## MgBi2O4 (space group C2/m), at 4.5 GPa
HSE06 results
calculated minimum direct energy gap: 3.315 eV
hole effective mass m_h* harmonically averaged over directions: 0.848 m_e

## KCrF2Cl2 (space group #123)
MACE-MPA-0 (machine-learned potential) results
remark: not the ground state
elastic modulus C44: 12.08 GPa
ν_H: 0.264
longitudinal acoustic velocity (polycrystalline average): 5.456 km s⁻¹
transverse acoustic velocity v_T in polycrystalline form: 3.088 km s⁻¹
elastic Debye temperature θ_D: 367.2 K